At the PET-OMAD-S (machine-learned potential) level, monoclinic NbAsP (C2/m) shows a shear modulus (Hill average) of 75.98 GPa, a Young's modulus (Hill average) of 191.0 GPa, a Poisson's ratio (Hill average) of 0.257, a longitudinal speed of sound in a polycrystal of 5.956 km/s, a transverse speed of sound in a polycrystal of 3.408 km/s and an elastic Debye temperature of 439.9 K.
At the vdW-DF3-opt2 level, rhombohedral Sr2SI2 (R-3m) shows a shear modulus (Hill average) of 11.35 GPa, a Young's modulus (Hill average) of 28.58 GPa, an elastic constant C11 of 45.17 GPa, an elastic constant C12 of 11.89 GPa and an elastic constant C13 of 10.48 GPa.
At the MACE-MPA-0+D3(BJ) (machine-learned potential) level, monoclinic K2SiGeH6 (Pm) shows a shear modulus (Hill average) of 8.59 GPa, a Young's modulus (Hill average) of 21.70 GPa, a Poisson's ratio (Hill average) of 0.263, a longitudinal speed of sound in a polycrystal of 3.742 km/s, a transverse speed of sound in a polycrystal of 2.121 km/s and an elastic Debye temperature of 278.1 K.
According to PET-MAD-S 1.6 (machine-learned potential), Au2PtIn (I4/mmm) has a shear modulus (Hill average) of 24.97 GPa, a Young's modulus (Hill average) of 70.33 GPa, an elastic constant C11 of 158.6 GPa, an elastic constant C12 of 134.1 GPa, an elastic constant C13 of 105.2 GPa and an elastic constant C33 of 151.2 GPa.